Simulation summary

Q: What does DFT-PBEsol give for NiSeO3 (Pnma) (-1.5% biaxial strain in the (001) plane) (remark: not the ground state; doubtful)?
A: The hole mass (harmonic mean over directions) is 1.809 m_e.

Task: estimate the DFT (r2SCAN) result for BaBiSe2F (P4/nmm) (remark: doubtful: two programs disagree under PBEsol).
Answer: hole mass (harmonic mean over directions) 0.316 m_e

Task: estimate the DFT-PBEsol result for a two-dimensional crystal of MgCl2 (magnesium dichloride) (under an in-plane biaxial strain of +1%).
Answer: hole mass (harmonic mean over directions) 0.980 m_e, energy relative to the unstrained cell 1.103 meV/atom and mean in-plane stress, positive in tension 0.479 N/m

Task: estimate the DFT (r2SCAN) result for In4SiO8 (C2/m, #12) (remark: doubtful).
Answer: hole mass (harmonic mean over directions) 6.912 m_e

Task: estimate the rev-vdW-DF2 result for SrPbBi4O8 (Cm, #8) (remark: doubtful).
Answer: hole mass (harmonic mean over directions) 3.403 m_e

Task: estimate the HLE17 result for LaAuO2 (Pnnm, #58) (ε_biax = +1.5% in the (010) plane).
Answer: hole mass (harmonic mean over directions) 1.324 m_e

Task: estimate the DFT-PBEsol result for CdMnS2 (Cm, #8) (ε_biax = -0.5% in the (100) plane) (remark: doubtful).
Answer: hole mass (harmonic mean over directions) 0.850 m_e

Task: estimate the DFT-PBEsol result for HfNb2WO10 (P4) (at 10 GPa) (remark: doubtful).
Answer: hole mass (harmonic mean over directions) 0.576 m_e